Sr2CdGe2OS6 in P-421m was studied in LDA, where its unit-cell edge length a equals 9.476 angstrom and its c-axis lattice parameter equals 6.061 angstrom. As measured, it has a = 9.608 Å (tetragonal).